Simulation summary

Crystal & Space group & Method & Result \\
\hline
Mg$_2$Ta$_2$Ir$_3$ & R-3m & DFT-r2SCAN & main component V$_{zz}$ of the EFG tensor at Mg -1.33 ×10²¹ V/m²; electric field gradient asymmetry η at the magnesium nucleus 0.00; size of the Mg NMR quadrupolar coupling C$_Q$ 6.40 MHz; highest NQR transition frequency for Mg 1.92 MHz; main component V$_{zz}$ of the EFG tensor at Ta 26.5 ×10²¹ V/m²; electric field gradient asymmetry η at the tantalum nucleus 0.00 \\
MnFe$_2$Zn & P4/mmm & DFT-r2SCAN & main component V$_{zz}$ of the EFG tensor at Mn -3.88 ×10²¹ V/m²; electric field gradient asymmetry η at the manganese nucleus 0.00; size of the Mn NMR quadrupolar coupling C$_Q$ 31.0 MHz; highest NQR transition frequency for Mn 9.29 MHz; main component V$_{zz}$ of the EFG tensor at Fe 1.03 ×10²¹ V/m²; electric field gradient asymmetry η at the iron nucleus 0.00 \\
In$_5$GaBr$_6$ & C2/m & r2SCAN+rVV10 & main component V$_{zz}$ of the EFG tensor at Ga 3.22 ×10²¹ V/m²; electric field gradient asymmetry η at the gallium nucleus 0.17; size of the Ga NMR quadrupolar coupling C$_Q$ 13.3 MHz; highest NQR transition frequency for Ga 6.69 MHz \\
C11H19ClN2Pd & P-1 & r2SCAN+rVV10 & main component V$_{zz}$ of the EFG tensor at Cl 14.4 ×10²¹ V/m²; electric field gradient asymmetry η at the chlorine nucleus 0.09; size of the Cl NMR quadrupolar coupling C$_Q$ 28.4 MHz; highest NQR transition frequency for Cl 14.2 MHz \\
Ba4WN4Cl2 & P21/m & r2SCAN+rVV10 & main component V$_{zz}$ of the EFG tensor at W 9.27 ×10²¹ V/m²; electric field gradient asymmetry η at the tungsten nucleus 0.79 \\
KAuSe & Cmcm & r2SCAN+rVV10 & main component V$_{zz}$ of the EFG tensor at K -2.26 ×10²¹ V/m²; electric field gradient asymmetry η at the potassium nucleus 0.70; size of the K NMR quadrupolar coupling C$_Q$ 3.29 MHz; highest NQR transition frequency for K 1.78 MHz; main component V$_{zz}$ of the EFG tensor at Se -27.2 ×10²¹ V/m²; electric field gradient asymmetry η at the selenium nucleus 0.00 \\
Mg$_2$MoRh$_5$B$_2$ & P4/mbm & DFT-r2SCAN & main component V$_{zz}$ of the EFG tensor at Mg -0.22 ×10²¹ V/m²; electric field gradient asymmetry η at the magnesium nucleus 0.11; size of the Mg NMR quadrupolar coupling C$_Q$ 1.05 MHz; highest NQR transition frequency for Mg 0.315 MHz; main component V$_{zz}$ of the EFG tensor at Mo -10.2 ×10²¹ V/m²; electric field gradient asymmetry η at the molybdenum nucleus 0.00 \\
SrCaSi$_4$ & I-4m2 & DFT-r2SCAN & main component V$_{zz}$ of the EFG tensor at Sr -0.63 ×10²¹ V/m²; electric field gradient asymmetry η at the strontium nucleus 0.00; size of the Sr NMR quadrupolar coupling C$_Q$ 4.65 MHz; highest NQR transition frequency for Sr 0.775 MHz; main component V$_{zz}$ of the EFG tensor at Ca -0.47 ×10²¹ V/m²; electric field gradient asymmetry η at the calcium nucleus 0.00 \\
K$_2$Ru(NO)(NO$_2$)$_2$Cl$_3$ & P2$_1$/m & DFT-r2SCAN & main component V$_{zz}$ of the EFG tensor at Ru 3.06 ×10²¹ V/m²; electric field gradient asymmetry η at the ruthenium nucleus 0.17; size of the Ru NMR quadrupolar coupling C$_Q$ 34.1 MHz; highest NQR transition frequency for Ru 10.2 MHz \\
InAlSb$_2$ & R3m & r2SCAN+rVV10 & main component V$_{zz}$ of the EFG tensor at In 0.61 ×10²¹ V/m²; electric field gradient asymmetry η at the indium nucleus 0.00; size of the In NMR quadrupolar coupling C$_Q$ 11.5 MHz; highest NQR transition frequency for In 1.91 MHz; main component V$_{zz}$ of the EFG tensor at Al -0.21 ×10²¹ V/m²; electric field gradient asymmetry η at the aluminum nucleus 0.00 \\
Rb$_2$ZnBr$_4$ & Pnma & r2SCAN+rVV10 & main component V$_{zz}$ of the EFG tensor at Zn 0.76 ×10²¹ V/m²; electric field gradient asymmetry η at the zinc nucleus 0.84; size of the Zn NMR quadrupolar coupling C$_Q$ 2.25 MHz; highest NQR transition frequency for Zn 0.612 MHz \\
Ca$_2$Pd$_3$CuGe$_4$ & P-4m2 & DFT-r2SCAN & main component V$_{zz}$ of the EFG tensor at Ca 0.92 ×10²¹ V/m²; electric field gradient asymmetry η at the calcium nucleus 0.20; size of the Ca NMR quadrupolar coupling C$_Q$ 0.903 MHz; highest NQR transition frequency for Ca 0.193 MHz; main component V$_{zz}$ of the EFG tensor at Cu 1.05 ×10²¹ V/m²; electric field gradient asymmetry η at the copper nucleus 0.00 \\
Sc3InC2 & P63/mmc & DFT-r2SCAN & main component V$_{zz}$ of the EFG tensor at In -11.7 ×10²¹ V/m²; electric field gradient asymmetry η at the indium nucleus 0.02; size of the In NMR quadrupolar coupling C$_Q$ 219 MHz; highest NQR transition frequency for In 36.4 MHz; main component V$_{zz}$ of the EFG tensor at C 0.81 ×10²¹ V/m²; electric field gradient asymmetry η at the carbon nucleus 0.10 \\
Na$_2$Cu$_2$SnS$_4$ & C2/m & DFT-r2SCAN & main component V$_{zz}$ of the EFG tensor at Na 0.66 ×10²¹ V/m²; electric field gradient asymmetry η at the sodium nucleus 0.57; size of the Na NMR quadrupolar coupling C$_Q$ 1.66 MHz; highest NQR transition frequency for Na 0.872 MHz; main component V$_{zz}$ of the EFG tensor at Cu 2.12 ×10²¹ V/m²; electric field gradient asymmetry η at the copper nucleus 0.29 \\
LaHgO$_2$Br & P2$_1$/m & DFT-r2SCAN & main component V$_{zz}$ of the EFG tensor at La -18.7 ×10²¹ V/m²; electric field gradient asymmetry η at the lanthanum nucleus 0.06; size of the La NMR quadrupolar coupling C$_Q$ 93.2 MHz; highest NQR transition frequency for La 20.0 MHz; main component V$_{zz}$ of the EFG tensor at Br 9.87 ×10²¹ V/m²; electric field gradient asymmetry η at the bromine nucleus 0.36 \\
C$_{26}$H$_{38}$N$_6$S$_2$ & P-1 & r2SCAN+rVV10 & main component V$_{zz}$ of the EFG tensor at S 21.7 ×10²¹ V/m²; electric field gradient asymmetry η at the sulfur nucleus 0.49; size of the S NMR quadrupolar coupling C$_Q$ 36.4 MHz; highest NQR transition frequency for S 18.9 MHz \\
BaSrMgS$_3$ & Pnma & r2SCAN+rVV10 & main component V$_{zz}$ of the EFG tensor at Ba -7.77 ×10²¹ V/m²; electric field gradient asymmetry η at the barium nucleus 0.78; size of the Ba NMR quadrupolar coupling C$_Q$ 44.3 MHz; highest NQR transition frequency for Ba 24.3 MHz; main component V$_{zz}$ of the EFG tensor at Sr -2.31 ×10²¹ V/m²; electric field gradient asymmetry η at the strontium nucleus 0.46 \\
CaLaNi$_2$P$_2$ & P-3m1 & DFT-r2SCAN & main component V$_{zz}$ of the EFG tensor at P -1.35 ×10²¹ V/m²; electric field gradient asymmetry η at the phosphorus nucleus 0.00 \\
BeAl$_2$SiN$_4$ & I-42m & DFT-r2SCAN & main component V$_{zz}$ of the EFG tensor at Be 0.154 ×10²¹ V/m²; electric field gradient asymmetry η at the beryllium nucleus 0.00; size of the Be NMR quadrupolar coupling C$_Q$ 0.197 MHz; highest NQR transition frequency for Be 0.098 MHz; main component V$_{zz}$ of the EFG tensor at Al -0.76 ×10²¹ V/m²; electric field gradient asymmetry η at the aluminum nucleus 0.00 \\
Y3Co7Al2 & R-3m & DFT-r2SCAN & main component V$_{zz}$ of the EFG tensor at Al -2.37 ×10²¹ V/m²; electric field gradient asymmetry η at the aluminum nucleus 0.00; size of the Al NMR quadrupolar coupling C$_Q$ 8.40 MHz; highest NQR transition frequency for Al 2.52 MHz \\
Na$_3$LiTl$_4$Br$_8$ & R-3m & r2SCAN+rVV10 & main component V$_{zz}$ of the EFG tensor at Na 0.181 ×10²¹ V/m²; electric field gradient asymmetry η at the sodium nucleus 0.39; size of the Na NMR quadrupolar coupling C$_Q$ 0.456 MHz; highest NQR transition frequency for Na 0.234 MHz; main component V$_{zz}$ of the EFG tensor at Li 0.011 ×10²¹ V/m²; electric field gradient asymmetry η at the lithium nucleus 0.00 \\
V$_2$SnC & R-3m & DFT-r2SCAN & main component V$_{zz}$ of the EFG tensor at C 0.07 ×10²¹ V/m²; electric field gradient asymmetry η at the carbon nucleus 0.01 \\
ScZrAu & Cmcm & DFT-r2SCAN & main component V$_{zz}$ of the EFG tensor at Sc -0.88 ×10²¹ V/m²; electric field gradient asymmetry η at the scandium nucleus 0.42; size of the Sc NMR quadrupolar coupling C$_Q$ 4.70 MHz; highest NQR transition frequency for Sc 0.989 MHz; main component V$_{zz}$ of the EFG tensor at Zr 9.90 ×10²¹ V/m²; electric field gradient asymmetry η at the zirconium nucleus 0.09 \\
YSc(AsO4)2 & I-4m2 & DFT-r2SCAN & main component V$_{zz}$ of the EFG tensor at Y 3.20 ×10²¹ V/m²; electric field gradient asymmetry η at the yttrium nucleus 0.00; main component V$_{zz}$ of the EFG tensor at Sc -0.132 ×10²¹ V/m²; electric field gradient asymmetry η at the scandium nucleus 0.00; size of the Sc NMR quadrupolar coupling C$_Q$ 0.702 MHz; highest NQR transition frequency for Sc 0.150 MHz \\